Calculated properties

Q: What does harmonic transition-state theory on optB88-vdW//rev-vdW-DF2 give for the elementary step AlH₃I* + TaI₄* → TaHI₄* + AlH₂I* on Al-terminated Al₃Ta(110) (remark: the same calculation in rev-vdW-DF2 missed its lab check on barriers)?
A: The log10(kf/s⁻¹) at 200 °C, per site at unit coverages is 4.0, the log10(kf/s⁻¹) at 300 °C, per site at unit coverages is 5.6, the log10(kf/s⁻¹) at 400 °C, per site at unit coverages is 6.7 and the base-10 logarithm of the per-site reverse rate constant in s⁻¹ at 300 °C and unit coverages is 5.6.

Q: What does RPBE//r2SCAN+rVV10 give for the reaction Co(CO)3(NO) → O* + C3CoNO3* on bare Cu(111) (0.88 nm² cell) (remark: r2SCAN+rVV10 missed its lab check on barriers)?
A: The Ea from the adsorbed state is 0.83 eV and the TS energy relative to separated reactants is 1.98 eV.

Q: What does ωB97M-V//ωB97X-D3(BJ) give for the gas-phase dissociation ReO2(OMe)⁻ → ReO2⁻ + OCH3 (remark: not checked against measurements)?
A: The E_diss at 0 K is 3.92 eV.

Q: What does r2SCAN with HSE06 band edges give for beryllium substituting for carbon (BeC) in 4H-SiC [P6₃mc, hexagonal] (on the 2a site with 4 Si neighbours at a mean 1.89 Å, with the pure elements as reservoirs) (remark: not checked against measurements)?
A: The formation energy ΔEf with the Fermi level at the center of the bandgap is 5.83 eV and the stable charge state q at midgap EF is 0.00 e.

Task: estimate the optB88-vdW//r2SCAN+rVV10 result for an inhibitor layer of pyridine (bound by pyridine + H* → C5H6N*) on amorphous WO₃ with an OH density of 4.1 nm⁻², as a model of native W oxide (1.46 nm² cell) (remark: r2SCAN+rVV10 missed its lab check on layers' densities and losses; one patch of a glass that a learned potential made; this layer may not form).
Answer: reaction energy per newly adsorbed molecule as the surface density rises from 0 to 0.7 molecules/nm² -1.51 eV

Q: What does r²SCAN give for a Zn atom (neighbours O at 1.89, 1.90, 2.02 and 2.02 Å; nearest metal Ga at 2.88 Å; 2.48 Å from the defect) at interstitial H (charge +1; as a hydroxyl; nearest metals Zn at 2.5 Å, Zn at 2.5 Å, In at 2.7 Å, Zn at 2.7 Å and In at 3.0 Å) in amorphous In-Ga-Zn-O (In:Ga:Zn = 2:1:3) (remark: not checked against measurements; a learned potential made the glass; without the cell's charged background, about 0.2 eV higher per unit of positive charge; with the core hole its sign may differ)?
A: The Zn 1s binding energy shift in the initial-state approximation, relative to the Zn mean in the pristine film is 0.25 eV and the Zn 1s binding energy shift without final-state effects, relative to the same atom in the absence of the defect is 0.38 eV.

Q: What does rev-vdW-DF2 give for the reaction Rh(CH2CHCH2)(CO)* → Rh(CH2CHCH2)* + CO* on Al/Rh-terminated RhAl(110) (remark: this method puts whole depositions too far uphill)?
A: The energy of reaction with all species adsorbed separately is 0.36 eV.

Task: estimate the r²SCAN result for monoclinic (P21/c) ZrO₂ where Al and Ge occupy 12.5% and 6.25% of the cation sites and compensating vacancies occupy 3.12% of the O sites (stress-free, one quasi-random Zr26Al4Ge2O62 cell).
Answer: orientationally averaged static dielectric constant, clamped cell 19.7, minimum principal value of the static relative permittivity tensor at fixed strain 17.2, intermediate principal static dielectric constant at constant strain 20.7 and maximum principal value of the clamped static dielectric tensor (constant strain) 21.1

Q: What does transition-state theory on ωB97M-V//r2SCAN+rVV10 give for (1-ethyl-1,4-cyclohexadiene)(ethylbenzene)ruthenium adsorbed on amorphous Si₃N₄ with 4.3×10¹⁴ cm⁻² NH₂ and 4.3×10¹⁴ cm⁻² NH (1.16 nm² cell, gas at 10 Pa) (remark: not checked against measurements; crowded by its periodic images; one patch of a glass that a learned potential made; the slab has a lower form)?
A: The log10 of the equilibrium fractional coverage by the intact molecule at 250 °C, ignoring reactions is -4.2.

Task: estimate the rev-vdW-DF2//r2SCAN+rVV10 result for N₂O/wz-ZnO(10-10), hydroxylated (terminal OH: 3.0 nm⁻², bridging OH: 3.0 nm⁻², H₂O: 3.0 nm⁻²) (coverage 0.75 per nm², intact) (remark: not checked against measurements).
Answer: adsorption energy E_ads (negative = exothermic) -0.26 eV

Task: estimate the HSE06-D3(BJ)//r2SCAN+rVV10 result for the reaction O-H* + SiH(NMe2)3 → O-SiH(NMe2)2* + HNMe2 (SiH(NMe2)3 = tris(dimethylamino)silane) at a full inhibitor layer of (dimethylamino)trimethylsilane (bound by SiMe3(NMe2) + H* → SiC3H9* + C2H7N; 2.8 per nm²) on amorphous SiO₂ with 4.1×10¹⁴ OH/cm² (1.45 nm² cell) (remark: not checked against measurements; one patch of a glass that a learned potential made; the by-product is still bonded; the slab has a lower form).
Answer: E(intermediate with bound byproduct) − E(separated reactants) 1.44 eV

Q: What does HSE06 give for the vacancy-nitrogen pair (VO–NO) in zircon-type HfSiO₄ (charge +2, spin 1/2, about Cs symmetry, nucleus: N with 1 Si at 1.77 Å and 2 Hf at 2.20 to 2.26 Å, part of the defect and with the most spin)?
A: The spin-up minus spin-down p occupation in the atom's PAW sphere is 0.548 electrons.